{"formula": "the reaction CH3NH2* → CH3NH* + H* on Al/Ni-terminated NiAl(110)", "xc": "RPBE//rev-vdW-DF2", "activation barrier relative to the adsorbed reactant [eV]": 1.22, "apparent activation energy relative to the gas-phase reactant [eV]": 0.70}
{"formula": "the reaction Ni(tmeda)Cl2* → Ni(tmeda)Cl* + Cl* on Ni-terminated δ-Ni2Si(100) (axes b < a < c)", "case": "tmeda: tetramethylethylenediamine", "xc": "r²SCAN+rVV10//rev-vdW-DF2", "remark": "the same calculation in rev-vdW-DF2 missed its lab check; may be bound too weakly, as this method favours another spin", "activation barrier relative to the adsorbed reactant [eV]": 0.03, "apparent activation energy relative to the gas-phase reactant [eV]": -2.29}
{"formula": "the reaction CH3CHCH2* → CH3CHCH* + H* on Mo(110)", "xc": "optB88-vdW//rev-vdW-DF2", "remark": "the same calculation in rev-vdW-DF2 missed its lab check", "activation barrier relative to the adsorbed reactant [eV]": 0.44, "apparent activation energy relative to the gas-phase reactant [eV]": -1.19}
{"formula": "*CH₃C(O)O → *CH₂C(O)O + *H over Ru(0001)", "xc": "RPBE//rev-vdW-DF2", "activation barrier relative to the adsorbed reactant [eV]": 1.20}
{"formula": "reaction Mo(CH3C(CH2)(CH3)N)((CH3)3CN)* → Mo((CH3)3CN)* + CH3C(CH2)(CH3)N* on Mo/N-terminated β-Mo2N(001)", "xc": "r²SCAN+rVV10//rev-vdW-DF2", "remark": "the same calculation in rev-vdW-DF2 missed its lab check; the program warned about an electronic state", "activation barrier relative to the adsorbed reactant [eV]": 1.64}
{"formula": "the reaction CCHCHCHCHC* → CCHCHCHCC* + H* on Ir(111) precovered with 5.8 O per nm²", "case": "1.03 nm² cell", "xc": "r²SCAN+rVV10//rev-vdW-DF2", "remark": "the same calculation in rev-vdW-DF2 missed its lab check on clean surfaces' barriers; the barrier may be too high, as the path starts above the reactants' lowest state", "activation barrier relative to the adsorbed reactant [eV]": 1.67, "reverse E_a relative to isolated adsorbed products [eV]": 1.43, "transition-state destabilisation relative to the clean surface, both energies referenced to the gas (positive = less stable) [eV]": 1.33}
{"formula": "reaction Al(CH2CHCH2)(N(CH3)2)2* → Al(N(CH3)2)2* + CH2CHCH2* on Al/Rh-terminated RhAl(110)", "xc": "r²SCAN+rVV10//rev-vdW-DF2", "remark": "the same calculation in rev-vdW-DF2 missed its lab check", "activation barrier relative to the adsorbed reactant [eV]": 0.61, "apparent activation energy relative to the gas-phase reactant [eV]": -2.88}
{"formula": "the reaction CCCCC* → CCCC* + C* on Rh(211)", "xc": "rev-vdW-DF2", "remark": "this method missed its lab check", "activation barrier relative to the adsorbed reactant [eV]": 1.12}
{"formula": "Ti(CH₃)* → Ti(CH₂)* + H* on the Al-terminated Al₃Ti(110) surface", "xc": "rev-vdW-DF2", "remark": "this method missed its lab check; the barrier may be too low, as DFT didn't follow the whole path", "activation barrier relative to the adsorbed reactant [eV]": 0.76}
{"formula": "the reaction CHNH* → HCN* + H* on N/Ti-terminated TiN(100)", "xc": "RPBE//rev-vdW-DF2", "activation barrier relative to the adsorbed reactant [eV]": 1.54}
{"formula": "reaction Co(CH3C(CH2)CH3)Cl* → CoCl* + CH3C(CH2)CH3* on Al/Co-terminated CoAl(110)", "xc": "RPBE//rev-vdW-DF2", "remark": "the saddle has no imaginary mode on a rigid slab; the program warned about an electronic state", "activation barrier relative to the adsorbed reactant [eV]": 0.88}
{"formula": "the reaction CH2C(CH)O* → CHCO* + CH2* on Cu(111)", "xc": "RPBE//rev-vdW-DF2", "activation barrier relative to the adsorbed reactant [eV]": 0.72}
{"formula": "reaction cyclo[CCHCHCHCHCH]* → cyclo[CCCHCHCHCH]* + H* on Si-terminated hexagonal MoSi2(10-11)", "xc": "r²SCAN+rVV10//rev-vdW-DF2", "remark": "the same calculation in rev-vdW-DF2 missed its lab check", "activation barrier relative to the adsorbed reactant [eV]": 0.96}
{"formula": "the reaction SiH3SiHSiH3* → SiH3SiH* + SiH3* on Si/Ti-terminated C54-TiSi2(131) (axes a < b < c)", "xc": "r²SCAN+rVV10//rev-vdW-DF2", "remark": "the same calculation in rev-vdW-DF2 missed its lab check; the saddle has no imaginary mode on a rigid slab; the barrier may be too low, as DFT didn't follow the whole path", "activation barrier relative to the adsorbed reactant [eV]": 0.05}
{"formula": "the reaction SiCl3N(C(CH3)(NCH3))(CH3)* → SiCl2N(C(CH3)(NCH3))(CH3)* + Cl* on Si-terminated CoSi2(111)", "xc": "optB88-vdW//rev-vdW-DF2", "remark": "the same calculation in rev-vdW-DF2 missed its lab check; a lower, chelated state may have been missed; the saddle is mainly another motion than the bond's breaking", "activation barrier relative to the adsorbed reactant [eV]": 0.78}
{"formula": "loss of one H atom from adsorbed SiHCH₃ to the Ni/Si-terminated NiSi(111) surface, leaving SiCH₃* and H*", "xc": "r²SCAN+rVV10//rev-vdW-DF2", "remark": "the same calculation in rev-vdW-DF2 missed its lab check; the surface itself rearranges; the saddle is mainly another motion than the bond's breaking", "activation barrier relative to the adsorbed reactant [eV]": 0.23}